Simulation summary

formula & space group & system & functional & remark & result \\
\hline
In$_2$IrO$_6$ & Pnnm & - & DFT (LDA) & - & density of states within about 0.4 eV of the Fermi level 0.562 states/eV per atom \\
Hf$_3$Pd$_4$ & R$\bar{3}$ & neutral interstitial O (O$_{\mathrm{i}}$), supercell size: 28 atoms & SG4 & - & density of states within about 0.4 eV of the Fermi level 0.616 states/eV per atom \\
ε-Co$_3$N & - & substitutional Mn impurity at the Co site (Mn$_{\mathrm{Co}}$), 1/18 substitution & DFT-r2SCAN & - & density of states within about 0.4 eV of the Fermi level 0.813 states/eV per atom; spin polarisation near the Fermi level -58.98 %; net spin moment of the cell 24.6 μB; largest spin moment on one atom 3.187 μB \\
Pt2Si & I4/mmm & Zn substituting for Pt, 12.5% Zn & DFT-PBEsol & - & density of states within about 0.4 eV of the Fermi level 0.333 states/eV per atom \\
Se$_8$Sn$_2$TaZr & P2/m & neutral Se vacancy (V$_{\mathrm{Se}}$) (next to 2 Sn and 1 Ta), supercell size: 36 atoms & HSE06+D3(BJ) & - & density of states within about 0.4 eV of the Fermi level 0.117 states/eV per atom \\
Au$_5$Ga$_2$Ge$_2$ & C2/m & substitutional Cd impurity at the Ga site (Cd$_{\mathrm{Ga}}$), 1/6 substitution & DFT-PBEsol & - & density of states within about 0.4 eV of the Fermi level 0.343 states/eV per atom \\
LaMn2GeSi & I4mm & Mo substituting for Mn, 1 in 10 & DFT-PBEsol & - & density of states within about 0.4 eV of the Fermi level 0.689 states/eV per atom; spin polarisation near the Fermi level -14.51 %; net spin moment of the cell 16.5 μB; largest spin moment on one atom 2.048 μB \\
As$_6$Mg$_4$Rh$_7$ & Im$\bar{3}$m & substitutional Mn impurity at the Mg site (Mn$_{\mathrm{Mg}}$), 1/8 substitution & DFT-PBEsol & - & density of states within about 0.4 eV of the Fermi level 0.363 states/eV per atom; spin polarisation near the Fermi level -2.29 %; net spin moment of the cell 4.094 μB; largest spin moment on one atom 4.052 μB \\
Zr6NO & R32 & C substituting for O, 1 in 4 & DFT-r2SCAN & - & density of states within about 0.4 eV of the Fermi level 0.682 states/eV per atom \\
B$_2$CuIr$_5$Mg$_2$ & P4/mbm & substitutional Pt impurity at the Ir site (Pt$_{\mathrm{Ir}}$) (4-fold site), 1/20 substitution & DFT-HSE06 & doubtful & density of states within about 0.4 eV of the Fermi level 0.256 states/eV per atom \\
O$_7$V$_2$Y$_2$ & Fd$\bar{3}$m & substitutional Pd impurity at the vanadium site (Pd$_{\mathrm{V}}$), 1/8 substitution & mBEEF & - & density of states within about 0.4 eV of the Fermi level 0.164 states/eV per atom; spin polarisation near the Fermi level 99.37 %; net spin moment of the cell 7 μB; largest spin moment on one atom 1.058 μB \\
BaCaCuAl & R3m & neutral Cu vacancy, 28-atom cell & DFT-PBEsol & - & density of states within about 0.4 eV of the Fermi level 0.951 states/eV per atom \\
Ni$_8$P & I4/mmm & substitutional Co impurity at the Ni site (Co$_{\mathrm{Ni}}$) (next to 11 Ni and 1 P), 1/24 substitution & DFT-PBEsol & - & density of states within about 0.4 eV of the Fermi level 1.311 states/eV per atom; spin polarisation near the Fermi level -31.29 %; net spin moment of the cell 8.601 μB; largest spin moment on one atom 1.524 μB \\
Ni$_4$Ti$_3$ & R$\bar{3}$ & - & r2SCAN+rVV10 & - & density of states within about 0.4 eV of the Fermi level 0.777 states/eV per atom \\
Cr$_3$SiZr$_2$ & P6$_3$/mmc & neutral Zr vacancy (V$_{\mathrm{Zr}}$), supercell size: 36 atoms & r2SCAN+SOC & - & density of states within about 0.4 eV of the Fermi level 0.863 states/eV per atom \\
AgCCa$_2$Ni & P4/mmm & neutral Ag vacancy (V$_{\mathrm{Ag}}$), supercell size: 30 atoms & HISS & - & density of states within about 0.4 eV of the Fermi level 0.289 states/eV per atom \\